Simulation summary

Crystal	Symmetry	System	Theory	Remark	Result	lab value
CaTi2VN4	P2/c	-	DFT-r2SCAN	-	bulk modulus 223 GPa	-
Ta3Ni4Sn4	I-42m	(112) surface, no spin	DFT-r2SCAN	-	surface energy 1.82 J/m²	-
Ge	I4_1/a	-	DFT-r2SCAN	-	bulk modulus 65 GPa	Ge (4-coordinated, Fd-3m): bulk modulus = 75 GPa
CuHfMoS4	Imma	-	DFT-HSE06	the magnetic order is undecided	largest atomic moment 1.89 μB; magnetisation 0.00 T	-
InTaO	C2/m	-	DFT-r2SCAN	-	density 10.15 g/cm³; energy above competing phases 95 meV/atom; cohesive energy 5.76 eV/atom; states at Fermi level 0.37 per eV per atom	-
Ba2La2NiAs4	P2_1/c	-	DFT-r2SCAN	-	volume 30.1 Å³ per atom	-
SrV3In5	Ibca	-	DFT-r2SCAN	-	largest atomic moment 1.79 μB; magnetisation 0.01 T; size of the spin polarisation at Fermi level 0.00 %	-
Fe9P	P63/mmc	-	DFT-r2SCAN	-	formation energy -0.06 eV per atom	-
Y2Ge3N4	P-42_1m	-	the learned potential PET-MAD, at its own relaxed structure and not DFT's	-	volume in a learned potential, at its own relaxed structure 15.30 Å³ per atom; formation energy in a learned potential, at its own relaxed structures -0.789 eV per atom; energy above rivals in a learned potential, at its own relaxed structures 152 meV per atom	-
ordered W0.5Mo0.5O3	P2_1/c	-	r²SCAN+U	-	computed band gap 2.08 eV	-
SrZn2MoN4	P2_12_12_1	-	DFT-r2SCAN	-	magnetic moment 0.00 μB per atom	-
Mn2Si3O8	P-4	-	r²SCAN+U	-	largest atomic moment 4.06 μB; magnetisation 0.00 T; lead of parallel spins over the best other order -140 meV per magnetic atom	-